First-principles data

HSE06 predicts that Cd5ZnS5Te (space group Cm) has a calculated widest gap near the Fermi level of 1.399 eV and a calculated gap between filled and empty levels of 1.399 eV.

rev-vdW-DF2 predicts that a (100) slab of LaPtAlSi2 (space group I4mm) (10.9 Å film) has a work function of 4.0 eV.

PBEsol+D3(BJ) gives LiAuHg4In2S8 (space group Pm) a mean electron effective mass of 0.19 electron masses.

HSE06 predicts that sulfur at the tellurium position (next to 2 Cd and 2 Hg) in Cd5Hg3Te8 (space group P-4) (12.5% S) has a lattice constant a of 6.483 Å, a lattice constant c of 12.95 Å, a mean distance from the doped site to its 4 nearest neighbours of 2.614 Å and a change in volume per atom of -3.768 %.

HSE06 gives a (100) slab of Co2WSi2 (space group I4/mmm) (3.5 Å film) a density of states within about 0.2 eV of the Fermi level of 0.234 states/eV per atom, a spin polarisation near the Fermi level of 0.41 % and a largest spin moment on one atom of 1.905 μB.

r2SCAN predicts that TiMo6 (space group C2/m) has a lattice constant a of 7.716 Å, a lattice constant b of 4.454 Å, a lattice constant c of 6.879 Å, a density of 9.443 g/cm³, a mean distance to the nearest neighbour of 2.694 Å and a mean distance from Ti to its 8 nearest neighbours of 2.745 Å.

r2SCAN+rVV10 gives silver at the rhodium position in Ti2Rh (space group I4/mmm) (1 in 9) a density of states within about 0.4 eV of the Fermi level of 0.586 states/eV per atom.

r2SCAN predicts that cadmium at the yttrium position (next to 1 Sn and 5 Te) in Y4SnTe4 (space group C2/m) (12.5% Cd) has a lattice constant a of 14.75 Å, a lattice constant b of 4.334 Å, a lattice constant c of 10.87 Å, a mean distance from the doped site to its 6 nearest neighbours of 3.230 Å and a change in volume per atom of 0.045 %.

mBEEF gives Ti substituting for Al in NiAs-type AlP (space group P63/mmc) (1 in 18) (remark: doubtful: it includes the strain energy of another functional's geometry) a substitution energy of -1.2 eV.

PBEsol predicts that B substituting for Sn in chalcopyrite ZnSnP2 (space group I-42d) (1 in 10) has a substitution energy of 1.0 eV.

HSE06 gives a neutral missing niobium atom (6-fold site) in LiBa5Nb4O15 (space group R-3m) (25-atom cell) a density of states within about 0.4 eV of the Fermi level of 0.704 states/eV per atom.

r2SCAN gives a neutral missing phosphorus atom in Al6PAs3Sb2 (space group P3m1) (48-atom cell, from the pure elements) a formation energy of 3.9 eV.